Simulation summary

Crystal & System & Functional & Remark & b-axis soft-mode frequency [1/cm] & c-axis soft-mode frequency [1/cm] & Soft-mode share of the b-axis lattice permittivity & Relative contribution of the soft mode to the lattice dielectric constant along c \\
\hline
perovskite SrHfO3 & (110) film at 0% biaxial strain, space group P-1, pseudocubic axes a ≤ b & LDA & the same calculation in r2SCAN+rVV10 missed its lab check; r2SCAN+rVV10 missed a lab check of how strain shifts anatase's soft mode & 141 & 141 & 0.12 & 0.13 \\